First-principles data

Compound; Symmetry; Case; Method; Total magnetic moment per atom [Bohr magnetons per atom]
strontium zirconium ruthenium oxide Sr2ZrRuO6; I4/m; at 3 GPa; GGA-PBEsol; 0.20
intermetallic FeMnPtNi; Pmmm; ε_biax = +2% in the (001) plane; GGA-PBEsol; 0.00
MnB2VO6; R-3; -; LAK; 0.60
intermetallic FeCo2Ni; P4/mmm; -2% axial strain in the [100] direction; RPBE; 1.58